At the PBEsol level, monoclinic NaLiPbO3 [C2/m] shows a net spin moment of 0.00 Bohr magnetons per atom.
At the r2SCAN level, orthorhombic Ba2YVO6 [Amm2] shows a net spin moment of 0.00 Bohr magnetons per atom.
According to r2SCAN, monoclinic K2LiCaAu [P2_1/m] has a crystallographic density Dx of 2.56 g/cm³, an energy above the lowest-energy combination of other phases of 30 meV/atom, an atomization energy per atom of 2.10 eV atom⁻¹ and a density of states at the Fermi energy of 0.58 per eV per atom.
According to r²SCAN, of the electrons alone, at long wavelengths, monoclinic TbScTa2O8 [P2] has a refractive index of 2.120 and a birefringence Δn of 0.099.
According to PBEsol, from the optical spectrum, tetragonal LiSr2Mg7P2 [P4/nmm] (wavelength: 532, thickness: 10) has an intraband plasma energy ħω_p of 4.00 eV.
At the PBE level, CeCo2B6 [Immm] shows a V/N of 9.0 Å3/atom.
At the r²SCAN+rVV10 level, orthorhombic CsRbAuF [Cmcm] shows a modulus of rigidity (G) of 7.6 GPa and a modulus of elasticity of 20 GPa.
At the r2SCAN level, KLaWH9 [P-6m2] shows a V/N of 11.8 Å3/atom.
At the r²SCAN+rVV10 level, monoclinic InSiHSe4 [P2_1] shows an E_form of -0.36 eV atom⁻¹.
According to PBEsol, monoclinic Pb2DyTaO6 [C2] has an E_form of -2.43 eV atom⁻¹.
According to r2SCAN, monoclinic Y6Se5 [C2/m] has a net spin moment of 0.00 Bohr magnetons per atom.
According to r2SCAN, monoclinic Na2NbVN4 [Pc] has a net spin moment of 0.00 Bohr magnetons per atom.
According to PBEsol, harmonic, cubic NbCoSn [F-43m] (element: Sn) has a lowest Γ-point optical phonon frequency (PBEsol, negative if imaginary) of 212 cm^-1, a highest Γ-point phonon frequency without LO-TO splitting (PBEsol) of 258 cm^-1, a lowest phonon frequency at cell-doubling q-points (PBEsol, negative if imaginary) of 100 cm^-1, a largest imaginary phonon frequency from PBEsol (shown as negative, 0 if none) of 0 cm^-1, an ω_max (PBEsol phonons) of 314 cm^-1 and a mean vibrational frequency calculated with the PBEsol functional of 196 cm^-1.
According to r2SCAN, CaRh2P2 [I4/mmm] has a transport spin polarisation Pt (negative for minority spin) of 0.0 %.
According to r²SCAN+rVV10, Cd3SnSe5 [C222] has an E_form of -0.61 eV atom⁻¹.
At the r2SCAN level, RhIrSi2 [P21/m] (remark: the magnetic order is undecided) shows a net spin moment of 0.03 Bohr magnetons per atom.
According to r2SCAN, WRe2Al [Fm-3m] has an E_form of -0.18 eV atom⁻¹.
According to r2SCAN, rhombohedral Sc3HfC2 [R-3m] has a hyperbolic bandwidth of 0.00 eV, a C* value in CIELAB colour space of 24, a lightness index L* of 74, an a* value of -9, a b* component in CIE L*a*b* color space of 22 and a minimum plasma energy over polarizations of 2.44 eV.
At the r2SCAN level, cubic YSn2TaO6 [Fm-3m] shows an E_form of -2.33 eV atom⁻¹.
According to r2SCAN, tetragonal ThCl [P4/nmm] has a crystallographic density Dx of 7.76 g/cm³, an atomization energy per atom of 4.93 eV atom⁻¹ and a density of states at the Fermi energy of 0.615 per eV per atom.
At the r2SCAN level, cubic La3ThO [Pm-3m] (without spin polarization) shows a crystallographic density Dx of 8.03 g/cm³, an atomization energy per atom of 5.28 eV atom⁻¹ and a density of states at the Fermi energy of 1.185 per eV per atom.
According to r²SCAN+rVV10, rhombohedral Nb2B2C [R-3m] has an E_form of -0.72 eV atom⁻¹.
At the r2SCAN level, orthorhombic SrPdGa [Pnma] shows a V/N of 22.3 Å3/atom.
At the r2SCAN level, β-pyrochlore CsW2O6 shows an avg. imaginary dielectric constant from band-to-band transitions (800–2500 nm) of 5.9, an average 700–1350 nm optical absorption per particle volume for a small spherical nanoparticle in water of 11.6 μm² per μm³ and an average 400–700 nm optical absorption per particle volume for a small spherical nanoparticle in water of 1.3 μm² per μm³.
At the DD-r²SCANH with spin-orbit coupling level, Cs3Nb(O2)4 [I-42m] shows a minimum direct energy gap less the fundamental gap with the dielectric-dependent hybrid DD-r²SCANH of 0.13 eV.
At the anisotropic Eliashberg theory in r²SCAN level, L12 Pt3Pb shows a Tc (anisotropic Eliashberg, r2SCAN) of 0.0 K.
At the r²SCAN, of the electrons alone level, beta-BiI [C2/m] shows a birefringence Δn of 0.633 and a refractive index of 2.950.
At the r2SCAN level, orthorhombic CaSi2B2O8 [Pnma] shows a net spin moment of 0.00 Bohr magnetons per atom.
According to r2SCAN, hexagonal BaAu2 [P6/mmm] has a T_vis (daylight, 10 nm thick film) of 37 %.
According to r2SCAN, hexagonal La3MgAlSe7 [P6_3] has a reflectance at a wavelength of 58.4 nm from time-dependent density functional theory of 3.3 %, a reflectance at a wavelength of 30.4 nm from time-dependent density functional theory of 0.43 %, an absorption length at 58.4 nm (TDDFT) of 15.5 nm, an absorption length at 30.4 nm (TDDFT) of 79.9 nm and a ratio of the absorption depth at 30.4 nm to that at 58.4 nm of 5.2.
At the r2SCAN level, monoclinic BiTaOF6 [P2_1] shows an energy above the lowest-energy combination of other phases of 25 meV/atom and an atomization energy per atom of 5.07 eV atom⁻¹.
According to r²SCAN, from the Fermi surface, antiperovskite Mn3SnN has a direction-averaged plasma frequency of 2.74 eV.